Simulation summary

r2SCAN predicts that GdBe₂B₅O₁₁ [#33] has a N_v at 300 K of 8.5e+20 per cm³, a spacing between the uppermost valence band and the next one of like spin of 0.00 eV and a depth of the opposite-spin valence-band top below the VBM of 0.00 eV. r2SCAN+rVV10 predicts that EuCl3·6H2O [P2/c] has a hole effective mass at 13 degrees from the direction perpendicular to the bc plane of 3.6 m_0 and a m_h at 13° to [001] of 44 m_0. r2SCAN predicts that Be₂WTa₂ [#127] has a number of interstitial electrons per formula unit of 0.81. r2SCAN+rVV10 shifted to the HSE06 gap predicts that MnGa2Se4 [P-42m] has a RI at 589 nm (polarization ⊥ c) of 2.75 and an index of refraction for c-polarized light (589 nm) of 2.81. r2SCAN gives HfSrTeO₆ [#163] a rate of change of the band gap with pressure of 41.0 meV/GPa, a theoretical ∂E_g/∂(ln V) of -3.46 eV, a theoretical dE_g^dir/d ln V of -3.50 eV and a bulk modulus (K) of 84.3 GPa. r2SCAN+rVV10 gives BaPdBi [P-6m2] a mean Ba Bader volume of 28.6 Å³, a mean Pd Bader volume of 28.6 Å³ and a mean Bi Bader volume of 36.1 Å³. r2SCAN gives InAu₄Ba₂Si₃ [#115] a bulk modulus of 80 GPa. r2SCAN gives PdBiCa₂O₆ [#14] a product of resistivity and electron mean free path along the least favourable axis of 42.4 ×10⁻¹⁶ Ω m². r2SCAN gives UK₂O₃S [#71] an atomic volume of 22.3 A^3/atom. r2SCAN+U gives La2CoSnO6 [C2/m] a second-order elastic constant C11 of 225 GPa, a second-order elastic constant C12 of 102 GPa, a second-order elastic constant C13 of 120 GPa, a second-order elastic constant C22 of 247 GPa, a second-order elastic constant C23 of 106 GPa and a second-order elastic constant C33 of 264 GPa. r2SCAN+rVV10 predicts that Sn₃O₂F₂ [#62] has an avg. Bader charge (Sn) of 1.43 e, an avg. Bader charge (O) of -1.33 e and an avg. Bader charge (F) of -0.81 e. r2SCAN+SOC gives IrNi₂Cr [#119] a magnetic anisotropy energy density of 6.86 MJ/m³ and a magnetocrystalline anisotropy (MCA) of 1.0 meV per magnetic atom.